Calculated properties

At the r2SCAN+U level, rhombohedral Mn2O8Sr3 (R-3m) (remark: has imaginary modes; without LO-TO splitting) shows an ω_max(Γ) of 871 cm-1.
At the HSE06+SOC level, mobile holes (h⁺) in monoclinic La2O9Ti3 (C2/m) shows a Seebeck coefficient S at room temperature and doping concentration 1e+18 cm⁻³ of 714 μV/K, a Seebeck coefficient S at room temperature and doping concentration 1e+19 cm⁻³ of 516 μV/K, a Seebeck coefficient S at room temperature and doping concentration 1e+20 cm⁻³ of 318 μV/K and a Seebeck coefficient S at room temperature and doping concentration 1e+21 cm⁻³ of 127 μV/K.